Crystal & Space group & Functional & net magnetic moment μ [μB/atom] \\
\hline
LuPtSi₂ (lutetium platinum silicide) & Immm, orthorhombic & r²SCAN & 0.00 \\